{"formula": "CsNa2YCl6", "sg": "R3", "xc": "HSE06", "computed VBM–CBM gap [eV]": 6.6}
{"formula": "Y2CuGa2", "sg": "P4/mbm, No. 127", "xc": "r2SCAN", "magnetic polarization J [T]": 0.032, "spin polarisation at the Fermi level [%]": -16}
{"formula": "NbNiCuZn", "sg": "P4mm, No. 99", "xc": "r2SCAN", "g(E_F) [per eV per atom]": 0.63}
{"formula": "AsI3F6", "sg": "P-1, No. 2", "xc": "r²SCAN+rVV10", "enthalpy of formation [eV/atom]": -1.6}